First-principles data

At the rev-vdW-DF2 level, the band of the O-H stretch of hydrogen-bonded OH bonded to Ga and In (one mode per cell) at the reacting site before the step O-H* + O-MoO2Cl* → (O)2MoO2* + HCl (earlier: MoO2Cl2 binds at O-H and loses Cl as HCl) on InGaZnO4 (amorphous, surface OH: 6.9 nm⁻²) (1.2 nm² cell) (remark: one small patch, and a learned potential made the glass) shows an avg. bond length (stretching bonds) of 0.995 angstrom. At the GGA-PBEsol level, the band of the symmetric Mo-N stretch of NH bonded to two Mo and N (mixed with the skeletal bend at NH bonded to two Mo and N; one mode per cell) at the reacting site after the step N2H4 → NHNH2* + H* (N2H4 dissociates at a bond to H) on (2×1)-O on Mo(110), 0.5 ML, threefold hollow adsorption (1.1 nm² cell) (remark: the product may have lower forms) shows an avg. bond length (stretching bonds) of 2.131 angstrom. According to r²SCAN+rVV10, the band of the Si-O stretch of O bonded to Mo and Si (mixed with the Mo-O stretch of O bonded to Mo and Si; one mode per cell) at the reacting site after the step O-MoCl4* + BEt3 → O-MoEtCl3* + BEt2Cl (earlier: MoCl5 binds at O-H and loses Cl as HCl) on α-cristobalite SiO2(101) with 4.9 single silanols per nm² (1.6 nm² cell) (remark: the product may have lower forms) has an avg. bond length (stretching bonds) of 1.653 angstrom, a Cartesian interatomic force constant along the bond of 16.7 eV/Å² and a contrib. of named motion to band of 46 %. At the r²SCAN+rVV10 level, the band of the symmetric C-H stretch of CH2 bonded to C and Zn (one mode per cell) at the reacting site after the step ZnEt2 → ZnEt* + Et* on bare Ru(0001) (1.0 nm² cell) (remark: the product may have lower forms) shows an avg. bond length (stretching bonds) of 1.096 angstrom and a Cartesian interatomic force constant along the bond of 29.4 eV/Å². According to rev-vdW-DF2, the band of the O-H stretch of hydrogen-bonded OH bonded to two Hf (2 modes per cell) at the reacting site before the step O-H* + ZrCl4 → O-ZrCl3* + HCl on HfO2(-111) (monoclinic, hydroxylated, terminal OH 2.3/nm², bridging OH 2.3/nm²) (1.3 nm² cell) has an avg. bond length (stretching bonds) of 1.012 angstrom. At the r²SCAN+rVV10 level, the band of the Mo-O stretch of O bonded to Mo (one mode per cell) at the reacting site after the step MoO2Cl2 → MoO2Cl* + Cl* on adsorbate-free rutile TiO2(110) (1.1 nm² cell) (remark: the product may have lower forms) shows an avg. bond length (stretching bonds) of 1.667 angstrom and a Cartesian interatomic force constant along the bond of 52.2 eV/Å². At the rev-vdW-DF2 level, the band of the symmetric Co-O stretch of O bonded to three Co (one mode per cell) at the reacting site after the step MoO2Cl2 → MoOCl2* + O* on bare Co(0001) (0.8 nm² cell) (remark: the product may have lower forms) shows an avg. bond length (stretching bonds) of 1.851 angstrom. At the GGA-PBEsol level, the band of the symmetric Rh-C stretch of CH3 bonded to two Rh (one mode per cell) at the reacting site after the step AlMe3 → AlMe2* + Me* on bare rhodium (111) substrate (1.0 nm² cell) (remark: the product may have lower forms) shows an avg. bond length (stretching bonds) of 2.119 angstrom. At the r²SCAN+rVV10 level, the band of the Al-O stretch of OH bonded to two Al (3 modes per cell) at the reacting site after the step O-SiMe3* + Al2Me6 → O-Al2Me5* + SiMe4 (earlier: SiMe3(NMe2) binds at O-H and loses NMe2 as HNMe2) on hydroxylated α-Al2O3(0001) slab bearing 15.3 bridging OH per square nanometer of surface (1.4 nm² cell) (remark: the product may have lower forms) shows an avg. bond length (stretching bonds) of 1.817 angstrom and a Cartesian interatomic force constant along the bond of 10.8 eV/Å². According to rev-vdW-DF2, the band of the Al-Si stretch of Si bonded to Al and three C (mixed with the motion of the slab's own bonds; one mode per cell) at the reacting site after the step SiMe3(NMe2) → SiMe3* + NMe2* on bare aluminum (111) substrate (1.1 nm² cell) (remark: the product may have lower forms) has an avg. bond length (stretching bonds) of 2.535 angstrom. At the GGA-PBEsol level, the band of the symmetric Ru-O stretch of O bonded to three Cu and Ru (mixed with the antisymmetric Cu-O stretch of O bonded to three Cu and Ru; one mode per cell) at the reacting site after the step RuO4 → RuO3* + O* on bare Cu(111) (0.9 nm² cell) (remark: the product may have lower forms) shows an avg. bond length (stretching bonds) of 1.873 angstrom. At the GGA-PBEsol level, the band of the C-C stretch of CH3 bonded to C (mixed with the rock of CH3 bonded to C; the higher in wavenumber of 2 such; one mode per cell) at the reacting site after the step Si-H* + Hf(NEtMe)4 → Si-NEtMe* + HfH(NEtMe)3 on Si(100)-(2×1):H with one H bonded to each Si of every dimer (1.2 nm² cell) (remark: the product may have lower forms) shows an avg. bond length (stretching bonds) of 1.519 angstrom.